Relaxed structures from a DFT study of interstitial Na at the threading edge (a-type) dislocation in AlN (P63mc)

They can include metastable forms and reference structures, such as a clean host or a free molecule. Learned potentials proposed many of the starting structures, and made any amorphous part.

The defect in the dipole's cell (Al340N340Na, charge -1), relaxed in r2SCAN:
681
Lattice="26.4386 0 -0.0002 1.6211 26.9622 -0.0001 0 0 9.9566" pbc="T T T"
Al 20.932 19.116 0.039
Al 23.658 19.064 0.019
Al 16.796 22.157 0.001
Al 24.314 21.645 0.07
Al 19.982 21.93 0.056
N 8.996 9.053 1.823
N 22.227 16.192 1.813
N 22.17 0.125 1.904
N 18.897 0.178 1.899
N 25.485 0.244 1.903
N 2.371 0.424 1.9
N 15.558 0.389 1.896
N 5.685 0.6 1.9
N 12.245 0.583 1.897
N 8.965 0.675 1.9
N 20.559 2.806 1.897
N 23.79 2.813 1.899
N 0.628 2.925 1.9
N 17.312 2.896 1.898
N 3.945 3.099 1.901
N 14.002 3.088 1.898
N 7.303 3.307 1.903
N 10.649 3.307 1.902
N 19.005 5.511 1.895
N 22.18 5.467 1.894
N 25.365 5.506 1.896
N 2.154 5.632 1.901
N 15.799 5.635 1.899
N 5.451 5.85 1.909
N 12.511 5.862 1.907
N 8.992 6.245 1.935
N 20.663 8.181 1.885
N 23.724 8.17 1.885
N 17.624 8.282 1.885
N 26.779 8.255 1.886
N 3.345 8.44 1.884
N 14.639 8.468 1.882
N 6.225 8.73 1.86
N 11.77 8.751 1.858
N 22.203 10.873 1.875
N 25.19 10.917 1.876
N 19.224 10.956 1.876
N 1.702 11.091 1.88
N 16.289 11.146 1.88
N 4.605 11.346 1.875
N 13.388 11.377 1.873
N 7.499 11.603 1.861
N 10.493 11.613 1.86
N 20.734 13.609 1.863
N 23.692 13.571 1.863
N 26.617 13.74 1.874
N 17.827 13.831 1.876
N 3.081 13.994 1.878
N 14.915 14.042 1.875
N 6.005 14.214 1.873
N 11.989 14.233 1.872
N 8.996 14.294 1.871
N 25.121 16.36 1.859
N 19.359 16.509 1.877
N 1.564 16.651 1.877
N 16.438 16.719 1.871
N 4.5 16.856 1.878
N 13.493 16.887 1.875
N 7.489 16.965 1.878
N 10.501 16.975 1.877
N 23.619 18.929 1.891
N 21.009 19.164 1.908
N 26.411 19.292 1.857
N 18.044 19.38 1.851
N 2.919 19.493 1.879
N 15.064 19.54 1.876
N 5.935 19.618 1.882
N 12.037 19.642 1.88
N 8.985 19.669 1.882
N 19.916 21.996 1.893
N 27.468 22.043 1.902
N 16.804 22.143 1.893
N 4.225 22.211 1.893
N 7.389 22.311 1.89
N 10.535 22.333 1.888
N 13.671 22.276 1.885
N 22.13 24.375 1.9
N 25.537 24.509 1.902
N 2.439 24.721 1.9
N 18.707 24.674 1.894
N 15.415 24.847 1.891
N 5.719 24.885 1.896
N 8.957 24.976 1.894
N 12.176 24.963 1.893
N 24.179 21.776 1.986
Al 22.236 17.902 2.444
Al 19.464 18.339 2.447
Al 18.369 21.163 2.414
Al 20.337 23.677 2.431
Al 22.173 1.936 2.477
Al 18.925 1.987 2.474
Al 25.448 2.038 2.48
Al 2.318 2.211 2.481
Al 15.62 2.179 2.474
Al 5.651 2.397 2.479
Al 12.292 2.385 2.476
Al 8.974 2.486 2.478
Al 20.584 4.605 2.479
Al 23.778 4.611 2.48
Al 0.565 4.714 2.482
Al 17.379 4.695 2.478
Al 3.838 4.882 2.485
Al 14.114 4.876 2.481
Al 7.195 5.091 2.505
Al 10.755 5.097 2.5
Al 19.111 7.308 2.482
Al 22.191 7.263 2.481
Al 25.279 7.302 2.483
Al 1.911 7.421 2.487
Al 16.061 7.43 2.484
Al 4.914 7.612 2.49
Al 13.073 7.626 2.486
Al 7.746 7.919 2.494
Al 10.255 7.931 2.495
Al 20.692 9.974 2.479
Al 23.709 9.962 2.48
Al 26.714 10.05 2.482
Al 17.702 10.08 2.48
Al 3.235 10.237 2.482
Al 14.76 10.269 2.479
Al 6.136 10.505 2.478
Al 11.861 10.525 2.477
Al 8.998 10.75 2.476
Al 19.23 12.744 2.474
Al 22.206 12.655 2.473
Al 25.195 12.7 2.477
Al 1.697 12.886 2.48
Al 16.309 12.948 2.475
Al 4.604 13.135 2.479
Al 13.396 13.165 2.476
Al 7.517 13.353 2.481
Al 10.478 13.362 2.48
Al 23.709 15.336 2.468
Al 20.731 15.38 2.463
Al 26.632 15.528 2.475
Al 17.839 15.635 2.468
Al 3.086 15.79 2.478
Al 14.919 15.837 2.473
Al 6.017 15.988 2.481
Al 11.976 16.007 2.478
Al 8.995 16.064 2.48
Al 25.108 18.129 2.472
Al 1.498 18.45 2.474
Al 16.517 18.517 2.462
Al 4.453 18.641 2.48
Al 7.469 18.745 2.479
Al 13.525 18.672 2.473
Al 10.504 18.755 2.477
Al 22.778 20.482 2.466
Al 25.946 21.025 2.483
Al 2.676 21.265 2.475
Al 15.205 21.326 2.46
Al 5.83 21.399 2.476
Al 12.088 21.428 2.471
Al 8.965 21.453 2.475
Al 23.893 23.578 2.476
Al 27.263 23.813 2.478
Al 17.021 23.928 2.452
Al 4.115 23.991 2.476
Al 7.354 24.097 2.475
Al 10.56 24.123 2.473
Al 13.767 24.065 2.467
Al 22.149 26.214 2.466
Al 25.475 26.308 2.475
Al 18.803 26.447 2.464
Al 2.367 26.502 2.479
Al 15.484 26.639 2.468
Al 5.679 26.674 2.477
Al 8.956 26.772 2.475
Al 12.207 26.761 2.472
N 7.714 7.831 4.347
N 10.286 7.838 4.346
N 8.999 10.719 4.332
N 20.71 15.341 4.345
N 23.718 15.301 4.349
N 22.237 17.838 4.293
N 25.1 18.112 4.33
N 19.432 18.295 4.332
N 18.328 21.142 4.348
N 18.92 2.013 4.388
N 22.174 1.963 4.389
N 25.453 2.071 4.388
N 2.322 2.243 4.389
N 15.617 2.207 4.386
N 5.658 2.426 4.393
N 12.287 2.411 4.391
N 8.975 2.509 4.392
N 20.584 4.618 4.383
N 23.779 4.627 4.384
N 0.564 4.735 4.385
N 17.38 4.71 4.384
N 3.837 4.905 4.39
N 14.118 4.896 4.388
N 7.217 5.127 4.397
N 10.743 5.127 4.395
N 19.115 7.304 4.374
N 22.191 7.263 4.375
N 25.276 7.301 4.375
N 1.899 7.415 4.374
N 16.074 7.419 4.372
N 4.885 7.589 4.367
N 13.105 7.599 4.365
N 23.711 9.949 4.368
N 20.688 9.96 4.368
N 26.722 10.034 4.369
N 17.694 10.061 4.368
N 3.243 10.216 4.369
N 14.754 10.247 4.368
N 6.142 10.476 4.359
N 11.858 10.495 4.357
N 22.203 12.633 4.359
N 19.211 12.717 4.36
N 25.208 12.676 4.362
N 1.716 12.862 4.367
N 16.292 12.923 4.365
N 4.622 13.11 4.366
N 13.381 13.142 4.364
N 7.527 13.331 4.355
N 10.472 13.341 4.355
N 26.647 15.505 4.359
N 17.819 15.607 4.356
N 3.104 15.765 4.367
N 14.905 15.815 4.365
N 6.03 15.971 4.365
N 8.997 16.05 4.363
N 11.967 15.991 4.363
N 1.502 18.426 4.365
N 16.506 18.499 4.364
N 4.459 18.629 4.371
N 7.472 18.739 4.371
N 10.503 18.748 4.369
N 13.52 18.661 4.367
N 22.639 20.567 4.379
N 25.924 21.025 4.372
N 2.671 21.27 4.38
N 15.202 21.324 4.366
N 5.83 21.405 4.38
N 12.089 21.43 4.373
N 8.967 21.458 4.377
N 23.869 23.634 4.39
N 20.347 23.746 4.377
N 27.257 23.842 4.392
N 17.017 23.948 4.376
N 4.117 24.014 4.387
N 7.358 24.115 4.384
N 10.563 24.137 4.381
N 13.768 24.079 4.379
N 22.144 26.254 4.394
N 25.478 26.349 4.389
N 2.37 26.537 4.39
N 18.8 26.482 4.383
N 5.685 26.703 4.389
N 15.48 26.666 4.383
N 8.96 26.795 4.387
N 12.206 26.782 4.385
Al 5.437 5.859 4.945
Al 12.526 5.869 4.941
Al 8.99 6.301 4.863
Al 8.997 8.994 4.946
Al 19.361 16.478 4.932
Al 21.053 19.064 4.862
Al 19.834 22.067 4.903
Al 16.801 22.154 4.928
Al 22.179 0.148 4.962
Al 18.9 0.203 4.961
Al 25.483 0.271 4.967
Al 15.56 0.413 4.961
Al 2.368 0.45 4.968
Al 5.683 0.621 4.965
Al 12.245 0.604 4.96
Al 8.965 0.692 4.962
Al 20.561 2.821 4.964
Al 23.794 2.832 4.965
Al 0.627 2.949 4.966
Al 17.314 2.916 4.961
Al 3.942 3.124 4.964
Al 14.004 3.11 4.96
Al 7.302 3.332 4.957
Al 10.649 3.33 4.955
Al 19.011 5.518 4.963
Al 22.182 5.476 4.965
Al 25.362 5.518 4.965
Al 2.143 5.645 4.962
Al 15.811 5.644 4.958
Al 20.665 8.178 4.967
Al 23.724 8.169 4.968
Al 17.628 8.274 4.967
Al 26.776 8.253 4.969
Al 3.338 8.429 4.97
Al 14.647 8.451 4.966
Al 6.228 8.697 4.96
Al 11.766 8.715 4.959
Al 19.219 10.941 4.967
Al 22.203 10.865 4.968
Al 25.196 10.909 4.97
Al 1.71 11.079 4.969
Al 16.282 11.126 4.965
Al 4.616 11.326 4.967
Al 13.377 11.353 4.965
Al 7.51 11.575 4.965
Al 10.482 11.584 4.964
Al 20.728 13.591 4.965
Al 23.699 13.559 4.968
Al 26.627 13.732 4.967
Al 17.817 13.809 4.958
Al 3.094 13.977 4.967
Al 14.902 14.02 4.964
Al 6.016 14.195 4.968
Al 11.975 14.213 4.966
Al 8.995 14.279 4.966
Al 22.228 16.177 4.983
Al 25.118 16.363 4.97
Al 1.566 16.634 4.966
Al 16.433 16.696 4.96
Al 4.503 16.841 4.97
Al 13.485 16.87 4.965
Al 7.489 16.955 4.969
Al 10.496 16.964 4.967
Al 23.569 18.927 4.96
Al 26.371 19.268 4.98
Al 18.064 19.352 4.956
Al 2.897 19.481 4.972
Al 15.066 19.528 4.96
Al 5.925 19.612 4.971
Al 12.036 19.636 4.966
Al 8.981 19.665 4.969
Al 24.153 21.79 4.975
Al 27.435 22.042 4.968
Al 4.208 22.217 4.968
Al 7.382 22.317 4.968
Al 10.534 22.338 4.965
Al 13.674 22.28 4.958
Al 22.16 24.413 4.966
Al 25.528 24.534 4.985
Al 2.428 24.74 4.97
Al 18.708 24.701 4.957
Al 5.714 24.903 4.968
Al 15.417 24.867 4.958
Al 8.956 24.99 4.965
Al 12.176 24.978 4.962
N 23.629 18.884 6.748
N 20.853 19.035 6.724
N 19.83 21.97 6.748
N 6.225 8.73 6.838
N 11.77 8.751 6.836
N 8.997 9.053 6.801
N 7.499 11.603 6.839
N 10.493 11.612 6.838
N 20.732 13.608 6.844
N 23.687 13.58 6.844
N 17.819 13.812 6.849
N 8.996 14.294 6.849
N 22.207 16.23 6.844
N 19.325 16.45 6.821
N 25.134 16.354 6.841
N 24.503 21.966 6.764
N 16.733 22.177 6.824
N 22.171 0.131 6.881
N 18.896 0.169 6.88
N 25.497 0.269 6.881
N 2.376 0.431 6.878
N 15.56 0.38 6.874
N 5.685 0.602 6.878
N 12.242 0.586 6.875
N 8.964 0.677 6.877
N 20.556 2.806 6.875
N 23.79 2.816 6.878
N 0.633 2.933 6.878
N 17.312 2.893 6.877
N 3.947 3.102 6.879
N 14.003 3.085 6.877
N 7.303 3.308 6.881
N 10.648 3.308 6.88
N 19.004 5.51 6.873
N 22.179 5.468 6.872
N 25.365 5.508 6.875
N 2.155 5.635 6.879
N 15.8 5.634 6.878
N 5.452 5.851 6.887
N 12.511 5.861 6.886
N 8.992 6.245 6.913
N 20.663 8.181 6.863
N 23.724 8.171 6.864
N 17.623 8.281 6.864
N 26.779 8.257 6.865
N 3.346 8.441 6.862
N 14.639 8.465 6.86
N 22.202 10.874 6.854
N 25.188 10.92 6.856
N 19.223 10.953 6.855
N 1.702 11.09 6.858
N 16.287 11.139 6.856
N 4.606 11.345 6.853
N 13.388 11.376 6.851
N 26.62 13.738 6.851
N 3.082 13.993 6.856
N 14.913 14.04 6.854
N 6.005 14.213 6.852
N 11.988 14.233 6.85
N 1.569 16.648 6.854
N 16.432 16.715 6.851
N 4.503 16.854 6.856
N 13.49 16.888 6.853
N 7.49 16.964 6.856
N 10.5 16.975 6.854
N 26.426 19.3 6.856
N 18.021 19.385 6.854
N 2.928 19.492 6.857
N 15.048 19.548 6.85
N 5.938 19.618 6.86
N 12.031 19.644 6.857
N 8.985 19.669 6.86
N 27.541 22.061 6.857
N 4.242 22.215 6.865
N 7.392 22.312 6.866
N 10.53 22.336 6.864
N 13.65 22.284 6.857
N 22.128 24.357 6.892
N 18.706 24.645 6.866
N 25.587 24.59 6.895
N 2.454 24.735 6.875
N 5.723 24.889 6.873
N 15.404 24.857 6.865
N 8.957 24.978 6.872
N 12.172 24.967 6.869
Al 23.707 15.355 7.448
Al 17.814 15.599 7.449
Al 22.259 17.999 7.432
Al 25.083 18.148 7.442
Al 19.355 18.195 7.439
Al 26.012 21.083 7.42
Al 2.705 21.269 7.45
Al 15.156 21.334 7.447
Al 27.287 23.824 7.448
Al 16.988 23.947 7.443
Al 13.757 24.071 7.446
Al 15.478 26.645 7.449
Al 22.17 1.94 7.456
Al 18.924 1.983 7.454
Al 25.455 2.053 7.459
Al 2.321 2.215 7.459
Al 15.622 2.175 7.454
Al 5.652 2.399 7.457
Al 12.291 2.386 7.455
Al 8.973 2.487 7.456
Al 20.583 4.605 7.457
Al 23.778 4.613 7.459
Al 0.567 4.719 7.461
Al 17.379 4.693 7.457
Al 3.839 4.884 7.464
Al 14.115 4.874 7.46
Al 7.196 5.092 7.484
Al 10.755 5.098 7.479
Al 19.111 7.307 7.46
Al 22.191 7.264 7.46
Al 25.278 7.303 7.462
Al 1.911 7.423 7.465
Al 16.061 7.428 7.462
Al 4.915 7.613 7.468
Al 13.073 7.624 7.465
Al 7.746 7.92 7.473
Al 10.255 7.931 7.473
Al 20.693 9.973 7.458
Al 23.709 9.963 7.459
Al 17.701 10.078 7.459
Al 26.714 10.052 7.461
Al 3.235 10.237 7.461
Al 14.758 10.266 7.457
Al 6.136 10.505 7.457
Al 11.861 10.524 7.455
Al 8.998 10.749 7.454
Al 19.227 12.74 7.454
Al 22.206 12.657 7.454
Al 25.193 12.707 7.456
Al 1.698 12.884 7.457
Al 16.302 12.937 7.454
Al 4.605 13.134 7.458
Al 13.394 13.164 7.455
Al 7.517 13.352 7.46
Al 10.478 13.362 7.459
Al 20.721 15.377 7.452
Al 26.637 15.526 7.456
Al 3.089 15.789 7.457
Al 14.911 15.834 7.453
Al 6.019 15.987 7.46
Al 11.973 16.007 7.457
Al 8.995 16.063 7.459
Al 1.505 18.448 7.455
Al 16.474 18.508 7.452
Al 4.459 18.639 7.458
Al 7.47 18.745 7.457
Al 13.513 18.673 7.453
Al 10.5 18.755 7.456
Al 20.657 20.601 7.542
Al 18.132 21.181 7.451
Al 5.838 21.4 7.452
Al 12.075 21.43 7.45
Al 8.964 21.454 7.453
Al 24.006 23.578 7.454
Al 20.332 23.707 7.452
Al 4.122 23.994 7.451
Al 7.356 24.099 7.452
Al 10.558 24.125 7.451
Al 22.156 26.209 7.451
Al 18.803 26.436 7.452
Al 25.492 26.35 7.464
Al 2.373 26.513 7.456
Al 5.681 26.677 7.454
Al 8.956 26.774 7.453
Al 12.204 26.764 7.451
Na 23.103 20.737 7.806
N 21.117 20.764 9.213
N 4.885 7.589 9.345
N 13.105 7.598 9.344
N 7.714 7.831 9.325
N 10.286 7.838 9.324
N 20.69 9.963 9.346
N 23.709 9.953 9.347
N 26.719 10.037 9.348
N 17.697 10.063 9.347
N 3.243 10.215 9.348
N 14.754 10.245 9.346
N 6.142 10.476 9.337
N 11.858 10.494 9.335
N 8.999 10.719 9.311
N 22.203 12.643 9.338
N 19.218 12.727 9.34
N 25.202 12.686 9.34
N 1.716 12.86 9.346
N 16.29 12.917 9.344
N 4.623 13.109 9.344
N 13.38 13.14 9.342
N 7.528 13.331 9.334
N 10.472 13.34 9.333
N 23.71 15.331 9.322
N 20.715 15.376 9.326
N 26.654 15.498 9.341
N 17.81 15.59 9.339
N 3.108 15.763 9.346
N 14.9 15.812 9.342
N 6.032 15.97 9.343
N 8.998 16.049 9.341
N 11.966 15.99 9.341
N 22.247 18.016 9.306
N 25.12 18.107 9.324
N 19.386 18.235 9.325
N 1.529 18.421 9.342
N 16.479 18.492 9.337
N 4.471 18.627 9.349
N 7.476 18.738 9.349
N 10.502 18.748 9.348
N 13.513 18.662 9.345
N 18.246 21.166 9.331
N 15.184 21.332 9.35
N 18.921 2.003 9.366
N 22.173 1.958 9.368
N 25.452 2.07 9.369
N 2.324 2.246 9.368
N 15.618 2.201 9.364
N 5.659 2.428 9.372
N 12.287 2.411 9.369
N 8.975 2.51 9.371
N 20.584 4.616 9.362
N 23.778 4.626 9.363
N 0.563 4.735 9.364
N 17.381 4.707 9.363
N 3.837 4.906 9.369
N 14.119 4.894 9.366
N 7.218 5.128 9.376
N 10.743 5.127 9.374
N 19.116 7.304 9.352
N 22.191 7.263 9.353
N 25.275 7.302 9.354
N 1.898 7.416 9.352
N 16.075 7.418 9.351
N 26.08 21.069 9.354
N 2.721 21.275 9.363
N 5.845 21.406 9.358
N 12.084 21.432 9.353
N 8.97 21.458 9.356
N 23.91 23.539 9.392
N 20.328 23.721 9.355
N 16.999 23.949 9.357
N 27.288 23.855 9.37
N 4.127 24.018 9.365
N 7.361 24.116 9.362
N 10.562 24.138 9.36
N 13.762 24.082 9.358
N 22.154 26.232 9.371
N 25.478 26.346 9.38
N 2.376 26.546 9.369
N 18.799 26.463 9.362
N 5.688 26.706 9.367
N 15.477 26.667 9.363
N 8.961 26.796 9.365
N 12.205 26.784 9.364
Al 8.99 6.301 9.842
Al 22.176 0.141 9.943
Al 18.9 0.186 9.936
Al 25.485 0.269 9.948
Al 15.564 0.404 9.94
Al 2.371 0.454 9.946
Al 5.684 0.623 9.943
Al 12.244 0.604 9.94
Al 8.965 0.694 9.941
Al 20.56 2.817 9.943
Al 23.792 2.83 9.944
Al 0.627 2.949 9.945
Al 17.315 2.911 9.94
Al 3.943 3.125 9.943
Al 14.006 3.108 9.938
Al 7.302 3.333 9.936
Al 10.649 3.331 9.934
Al 19.011 5.518 9.941
Al 22.181 5.476 9.943
Al 25.361 5.518 9.943
Al 2.143 5.646 9.94
Al 15.812 5.643 9.936
Al 5.437 5.859 9.924
Al 12.527 5.867 9.92
Al 20.665 8.18 9.945
Al 23.724 8.172 9.946
Al 17.629 8.275 9.945
Al 26.775 8.254 9.947
Al 3.338 8.429 9.948
Al 14.647 8.45 9.945
Al 6.228 8.697 9.939
Al 11.766 8.714 9.937
Al 8.997 8.994 9.924
Al 19.222 10.947 9.945
Al 22.203 10.872 9.946
Al 25.193 10.915 9.947
Al 1.71 11.078 9.948
Al 16.281 11.123 9.945
Al 4.616 11.325 9.946
Al 13.377 11.352 9.944
Al 7.51 11.575 9.943
Al 10.482 11.584 9.943
Al 20.735 13.614 9.942
Al 23.693 13.582 9.943
Al 26.629 13.73 9.946
Al 17.814 13.802 9.943
Al 3.094 13.975 9.945
Al 14.901 14.018 9.943
Al 6.017 14.195 9.946
Al 11.976 14.213 9.945
Al 8.996 14.279 9.945
Al 22.234 16.27 9.91
Al 25.127 16.366 9.938
Al 19.341 16.466 9.948
Al 1.571 16.633 9.943
Al 16.429 16.694 9.94
Al 4.506 16.84 9.948
Al 13.484 16.871 9.945
Al 7.49 16.954 9.948
Al 10.496 16.964 9.946
Al 26.406 19.282 9.925
Al 18.038 19.362 9.924
Al 2.915 19.483 9.95
Al 15.058 19.533 9.944
Al 5.932 19.613 9.95
Al 12.033 19.637 9.946
Al 8.983 19.666 9.948
Al 7.39 22.319 9.948
Al 10.534 22.34 9.945
Al 13.667 22.284 9.944
Al 22.151 24.367 9.927
Al 25.539 24.516 9.943
Al 18.725 24.659 9.944
Al 2.441 24.751 9.948
Al 5.719 24.907 9.946
Al 15.415 24.867 9.941
Al 8.957 24.992 9.944
Al 12.175 24.979 9.942
Al 27.515 22.064 9.953
Al 4.234 22.223 9.951
